crystal, space group, case, theory, remark, result
baddeleyite (ZrO₂), -, "tin-for-zirconium substitution (SnZr), spin-polarized, total moment 0 μB at charge state 0 and 1 μB at charge state -1", hybrid DFT (HSE06), "one charge is never the lowest (negative U); from an extrapolated curve; such barriers missed their lab check, and real ones can be far lower", classical capture barrier from the configuration-coordinate curves (electron capture at charge 0) 0.03 eV; Marcus capture barrier (electron capture at charge 0) 0.05 eV
wurtzite GaN, -, "defect pair of a nitrogen interstitial and an arsenic-for-nitrogen substitution (Nᵢ–As_N), total spin moment of 0 μB in the +1 charge state and 1 μB in the 0 charge state, with a metastable structure in the +1 charge state", hybrid DFT (HSE06), "the pair isn't bound at some charges; such barriers missed their lab check, and real ones can be far lower", classical capture barrier from the configuration-coordinate curves (electron capture at charge +1) 0.73 eV; Marcus capture barrier (electron capture at charge +1) 0.82 eV; classical capture barrier from the configuration-coordinate curves (hole capture at charge 0) 0.68 eV; Marcus capture barrier (hole capture at charge 0) 0.55 eV
alpha-quartz SiO2, P3221, "Ge on Si's site next to Sn on Si's site, net spin 1 μB at charge -1 and 0 μB at charge -2", hybrid DFT (HSE06), "the same atoms are lower as another defect; such barriers missed their lab check, and real ones can be far lower", classical capture barrier from the configuration-coordinate curves (electron capture at charge -1) 0.00 eV; Marcus capture barrier (electron capture at charge -1) 0.00 eV
o-HfO₂, Pca2₁, "indium-for-hafnium substitution (InHf), spin-polarized, total moment 1 μB at charge state 0 and 0 μB at charge state -1", HISS, "the same atoms are lower as another defect; such barriers missed their lab check, and real ones can be far lower", classical capture barrier from the configuration-coordinate curves (hole capture at charge -1) 0.01 eV; Marcus capture barrier (hole capture at charge -1) 0.01 eV
c-In₂O₃, -, "selenium-for-oxygen substitution (SeO), spin-polarized, total moment 0 μB at charge state +4 and 1 μB at charge state +3", HISS, "it has rearranged away from the named sites; one charge is never the lowest (negative U); from an extrapolated curve; such barriers missed their lab check, and real ones can be far lower", classical capture barrier from the configuration-coordinate curves (electron capture at charge +4) 0.20 eV; Marcus capture barrier (electron capture at charge +4) 0.18 eV
tetragonal SrTiO₃, I4/mcm, "osmium-for-titanium substitution (OsTi), spin-polarized, total moment 0 μB at charge state +4 and 1 μB at charge state +3", HISS, "an unsure charge correction; depends on the cell's size; may include a distortion of the host itself; from an extrapolated curve; such barriers missed their lab check, and real ones can be far lower", classical capture barrier from the configuration-coordinate curves (electron capture at charge +4) 1.66 eV
alpha-Al2O3, R-3c, "Sn on Al's site, net spin 1 μB at charge 0 and 0 μB at charge -1", DFT (r2SCAN), "one charge is never the lowest (negative U); such barriers missed their lab check, and real ones can be far lower", classical capture barrier from the configuration-coordinate curves (electron capture at charge 0) 0.09 eV; Marcus capture barrier (electron capture at charge 0) 0.08 eV; Marcus capture barrier (hole capture at charge -1) 2.07 eV
zinc blende GaAs, -, "defect pair of an arsenic vacancy defect and a selenium-for-arsenic substitution (VAs–SeAs), spin-polarized, total moment 0 μB at charge state +2 and 1 μB at charge state +1", DD-r2SCAN, "one charge is never the lowest (negative U); the pair isn't bound at some charges; the carrier changes its orbital on the way; one vibration describes it poorly; from an extrapolated curve; such barriers missed their lab check, and real ones can be far lower", classical capture barrier from the configuration-coordinate curves (electron capture at charge +2) 0.04 eV
B4 ZnO, -, "tellurium-for-oxygen substitution (TeO), total spin moment of 0 μB in the +4 charge state and 1 μB in the +3 charge state, with a metastable structure in the +3 charge state", DFT (r2SCAN), "the same atoms are lower as another defect; one charge is never the lowest (negative U); an unsure charge correction; one vibration describes it poorly; one charge would lose its carrier to a band; from an extrapolated curve; such barriers missed their lab check, and real ones can be far lower", classical capture barrier from the configuration-coordinate curves (electron capture at charge +4) 0.31 eV; Marcus capture barrier (electron capture at charge +4) 0.07 eV; Marcus capture barrier (hole capture at charge +3) 0.69 eV
rutile TiO₂, -, "mercury-for-titanium substitution (HgTi), spin-polarized, total moment 1 μB at charge state +1 and 0 μB at charge state 0", DFT (r2SCAN), "one charge is never the lowest (negative U); depends on the cell's size; the host also self-traps holes; such barriers missed their lab check, and real ones can be far lower", classical capture barrier from the configuration-coordinate curves (hole capture at charge 0) 0.05 eV
diamond cubic Si, -, "defect pair of an interstitial carbon atom and a boron substitutional (Cᵢ–B_Si), spin-polarized, total moment 0 μB at charge state +1 and 1 μB at charge state 0", HISS, "one vibration describes it poorly; from an extrapolated curve; such barriers missed their lab check, and real ones can be far lower", classical capture barrier from the configuration-coordinate curves (electron capture at charge +1) 0.51 eV
β-Ga₂O₃, C2/m, "defect pair of an oxygen vacancy defect and a hafnium-for-gallium substitution (VO–HfGa), on an Ga site with 6 O neighbours (mean 2.00 Å) and an O site with 4 Ga neighbours (mean 2.01 Å), total moment 1 μB at q = +2 and 0 μB at q = +1, metastable geometry at q = +2 and +1", DFT (r2SCAN), "one charge is never the lowest (negative U); the pair isn't bound at some charges; the host also self-traps holes; such barriers missed their lab check, and real ones can be far lower", classical capture barrier from the configuration-coordinate curves (hole capture at charge +1) 0.03 eV; Marcus capture barrier (hole capture at charge +1) 0.02 eV